r2SCAN meta-GGA predicts that Bi₂Li₃Na₃ (P3m1) (remark: doubtful: it includes the strain energy of another functional's geometry) has a formation energy of -0.53 eV/atom. DFT (PBE) gives CuPt-ordered AsIn₂P a formation energy of -0.24 eV/atom. LAK gives Ta2VCN2 (Amm2) (remark: doubtful: it includes the strain energy of another functional's geometry) a formation energy of -0.93 eV/atom. DFT (PBE) predicts that O₈Si₂SnTi (Cmmm) has a formation energy of -2.34 eV/atom. DFT (PBE) predicts that CdO₄Zn₃ (Cm) (P1 order with 46% unlike pairs) (remark: doubtful: it includes the strain energy of another functional's geometry) has a formation energy of -1.29 eV/atom. SCAN gives AsAu₂BiO₈ (C2) (remark: doubtful: it includes the strain energy of another functional's geometry) a formation energy of -0.61 eV/atom. r2SCAN meta-GGA gives Mg4Cd3O7 (R-3m) a formation energy of -2.18 eV/atom. DFT (PBE) gives BrNi₂P (P4̄m2) a formation energy of -0.10 eV/atom.